Calculated properties

A film with its surfaces parallel to the (110) planes of La8PtAu2 (about 10 Å thick, orientation given in the ordered crystal's axes, with yttrium in place of the outermost lanthanum) was studied in DFT-PBEsol, where its density of states within about 0.2 eV of the Fermi energy equals 1.363 states/eV per atom.

The (110) surface of MgScIrNi (space group F-43m) (4.4 Å film) was studied in DFT-PBEsol, where its density of states within about 0.2 eV of the Fermi energy equals 0.458 states/eV per atom.

Within DFT-r2SCAN, a (111) film of Mg3Ga (about 12 Å thick, with Sn for the outermost Ga) is found to have a density of states within about 0.2 eV of the Fermi energy of 0.406 states/eV per atom.

Within SCAN+rVV10, inverse Heusler Mn2CoSb(110) surface (4.2 Å thick film) is found to have a density of states within about 0.2 eV of the Fermi energy of 0.503 states/eV per atom, a DOS spin polarization near EF of -53.79 % and a largest local magnetic moment (spin contribution) of 3.956 μ_B.